Compound & Case & Method & Remark & Result \\
\hline
excess bromine atom in a-Ti$_{37}$Al$_{27}$C$_{36}$ & mean over cells & r2SCAN & not checked against measurements; the chain of hops may not join up in DFT; a learned potential made the glass & zero-point correction to the activation energy of permeation (from Br2 gas) 0.01 eV \\
excess oxygen atom in a-Zr$_{41}$Si$_{11}$N$_{48}$ & mean over cells & r2SCAN & not checked against measurements; leaves out a cell with no converged saddle; a learned potential made the glass & zero-point correction to the activation energy of permeation (from triplet O2 gas) 0.01 eV \\